First-principles data

Task: estimate the r²SCAN+rVV10//rev-vdW-DF2 result for the rhodium (111) surface with adsorbed NH2 (slab area 1.01 × 10⁻¹⁴ cm² per cell) (remark: the surface itself rearranges; at best metastable in rev-vdW-DF2; a forced packing, past saturation; lies above a mixture of thinner and denser layers in rev-vdW-DF2; the slab's lower magnetic state isn't used).
Answer: ΔE_f per adsorbate at 13.9 nm^-2 vs. NH3(g) and H2(g), mean 0.42 eV

Task: estimate the rev-vdW-DF2 result for an adsorption layer of OH on the (10-11) facet of epsilon-phase TaN with nitrogen termination (slab area 1.12 × 10⁻¹⁴ cm² per cell) (remark: not checked against measurements; the surface itself rearranges; at best metastable in rev-vdW-DF2; a forced packing, past saturation).
Answer: ΔE_f per adsorbate at 14.3 nm^-2 vs. H2O(g) and H2(g), mean -0.90 eV

Task: estimate the optB88-vdW//rev-vdW-DF2 result for atomic nitrogen adsorbed as a layer on Ru(10-11) (slab area 0.93 × 10⁻¹⁴ cm² per cell) (remark: the surface itself rearranges).
Answer: average formation energy per adsorbate at a coverage of 15.1 nm⁻², relative to gas-phase N2 0.10 eV and average formation energy per adsorbate at a coverage of 16.2 nm⁻², relative to gas-phase N2 0.21 eV

Q: What does RPBE//rev-vdW-DF2 give for Rh/RhSi(011) with Si termination (MnP-type, b < a < c setting) (slab area 1.58 × 10⁻¹⁴ cm² per cell) (remark: not checked against measurements; the surface itself rearranges; lies above a mixture of thinner and denser layers in rev-vdW-DF2)?
A: The mean formation energy per adsorbate at 7.6 per nm², against Rh(s) is 0.29 eV, the mean formation energy per adsorbate at 10.1 per nm², against Rh(s) is 0.24 eV and the mean formation energy per adsorbate at 15.2 per nm², against Rh(s) is 0.22 eV.

Q: What does rev-vdW-DF2 give for an adlayer of ZrCp on Si-terminated ZrSi2(021) (axes c < a < b) (slab area 1.53 × 10⁻¹⁴ cm² per cell) (remark: not checked against measurements)?
A: The mean formation energy per adsorbate at 0.7 per nm², against Zr(s), CH4(g) and H2(g) is 2.78 eV, the mean formation energy per adsorbate at 1.3 per nm², against Zr(s), CH4(g) and H2(g) is 2.79 eV, the mean formation energy per adsorbate at 2.0 per nm², against Zr(s), CH4(g) and H2(g) is 2.87 eV, the mean formation energy per adsorbate at 2.6 per nm², against Zr(s), CH4(g) and H2(g) is 3.07 eV, the mean formation energy per adsorbate at 3.3 per nm², against Zr(s), CH4(g) and H2(g) is 3.36 eV and the mean formation energy per adsorbate at 3.9 per nm², against Zr(s), CH4(g) and H2(g) is 3.58 eV.

Task: estimate the optB88-vdW//rev-vdW-DF2 result for an atomic I adlayer on the Si/Ti-terminated C54-TiSi2(131) surface (a < b < c) (slab area 1.11 × 10⁻¹⁴ cm² per cell) (remark: not checked against measurements).
Answer: average formation energy per adsorbate at a coverage of 0.9 nm⁻², relative to gas-phase I2 -2.14 eV, average formation energy per adsorbate at a coverage of 1.8 nm⁻², relative to gas-phase I2 -2.13 eV, average formation energy per adsorbate at a coverage of 2.7 nm⁻², relative to gas-phase I2 -2.12 eV, average formation energy per adsorbate at a coverage of 3.6 nm⁻², relative to gas-phase I2 -2.04 eV, average formation energy per adsorbate at a coverage of 4.5 nm⁻², relative to gas-phase I2 -2.00 eV and average formation energy per adsorbate at a coverage of 5.4 nm⁻², relative to gas-phase I2 -1.97 eV

Task: estimate the r²SCAN+rVV10//rev-vdW-DF2 result for an adlayer of MoCp on Si-terminated Mo3Si(110) (slab area 1.35 × 10⁻¹⁴ cm² per cell) (remark: not checked against measurements).
Answer: mean formation energy per adsorbate at 0.7 per nm², against Mo(s), CH4(g) and H2(g) 4.88 eV, mean formation energy per adsorbate at 1.5 per nm², against Mo(s), CH4(g) and H2(g) 4.93 eV, mean formation energy per adsorbate at 2.2 per nm², against Mo(s), CH4(g) and H2(g) 4.98 eV, mean formation energy per adsorbate at 3.0 per nm², against Mo(s), CH4(g) and H2(g) 5.39 eV and mean formation energy per adsorbate at 4.4 per nm², against Mo(s), CH4(g) and H2(g) 5.88 eV

Task: estimate the r²SCAN+rVV10//rev-vdW-DF2 result for atomic F adlayer on Al-terminated RuAl(100) (slab area 1.07 × 10⁻¹⁴ cm² per cell) (remark: not checked against measurements; the surface itself rearranges; may be far too high, as forms that rebuild the surface were set aside).
Answer: average formation energy per adsorbate at a coverage of 20.5 nm⁻², relative to gas-phase F2 -4.13 eV and average formation energy per adsorbate at a coverage of 21.4 nm⁻², relative to gas-phase F2 -4.06 eV